DFT results

With PBEsol, we obtain for TaRuCoGa (space group F4̄3m, cubic) ((111) plane strained biaxially by +1%) an orbital moment m_orb of the most strongly magnetic element of 0.038 Bohr magnetons, an E_strain of 3.340 meV/atom and a half-trace of the in-plane stress tensor (compression negative) of 4.087 GPa.
Calculations on ZrPd₂Co (space group P4/mmm, tetragonal) with LDA yield an orbital moment m_orb of the most strongly magnetic element of 0.048 Bohr magnetons.